Simulation summary

Within hybrid DFT (HSE06), Hg4STe3 [Cm] is found to have a mean atomic volume of 32.8 Å³ per atom.

Within DFT (r2SCAN), SrGaN [P4/nmm] is found to have a unit-cell edge length a of 3.806 Å, a c of 7.743 Å, a theoretical density of 5.073 g/cm^3 and an average distance from each atom to its closest neighbor of 2.099 Å.

IrCoV<sub>2</sub>La [#63] was studied in MACE-MPA-0 (machine-learned potential) (remark: doubtful: it relaxed to a cell whose proportions differ from the given one's by over 8%), where its Hill shear modulus equals 33.04 GPa, its isotropic Young's modulus in the Voigt–Reuss–Hill (VRH) scheme equals 89.49 GPa, its ν<sub>H</sub> equals 0.354, its longitudinal sound velocity v<sub>l</sub> (polycrystalline) equals 3.995 km s⁻¹, its transverse sound velocity v<sub>t</sub> of the polycrystalline aggregate equals 1.897 km s⁻¹ and its Debye temperature Θ<sub>D</sub> from the average sound velocity equals 243.3 K.

LiNO2 [Imm2] was studied in DFT (PBEsol), where its mean atomic volume equals 10.1 Å³ per atom.

Within AM05, GaCo<sub>3</sub>Mg<sub>2</sub> [#166] (remark: doubtful: it includes the strain energy of another functional's geometry) is found to have an E<sub>f</sub> of -0.11 eV per atom.

ZnCd5S4Se2 [Cm] was studied in PET-OMat-S (machine-learned potential), where its bulk modulus K equals 52 GPa.

Within PET-OMAD-S (machine-learned potential), Al<sub>3</sub>CuIrMo<sub>3</sub> [#156] is found to have a Hill shear modulus of 62.02 GPa, an isotropic Young's modulus in the Voigt–Reuss–Hill (VRH) scheme of 166.1 GPa, an elastic modulus C<sub>11</sub> of 265.7 GPa, an elastic modulus C<sub>12</sub> of 131.7 GPa, an elastic modulus C<sub>13</sub> of 110.5 GPa and an elastic modulus C<sub>33</sub> of 310.6 GPa.

Within N12, IrCaKH<sub>6</sub> [#216] is found to have a ν<sub>H</sub> of 0.283, a longitudinal sound velocity v<sub>l</sub> (polycrystalline) of 3.855 km s⁻¹, a transverse sound velocity v<sub>t</sub> of the polycrystalline aggregate of 2.121 km s⁻¹ and a Debye temperature Θ<sub>D</sub> from the average sound velocity of 311.6 K.

Sn<sub>3</sub>Se<sub>4</sub> [#55] was studied in WC, where its DOS within ~0.4 eV of E<sub>F</sub> equals 0.157 states/eV per atom.

C<sub>3</sub>S<sub>2</sub> [#64] was studied in rVV10, where its lowest Γ-point phonon frequency excluding acoustic modes (imaginary reported as negative) equals 24.95 1/cm.

Within PET-OMAD-S (machine-learned potential), ZrSi<sub>2</sub>C<sub>3</sub> [#44] (+1.5% uniaxial strain along [010]) (remark: without LO-TO splitting) is found to have a top zone-centre optical mode of 769 1/cm.

Within DFT (PBEsol), AuSrO<sub>2</sub> [#12] is found to have a Debye temperature Θ<sub>D</sub> from the average sound velocity of 270.3 K.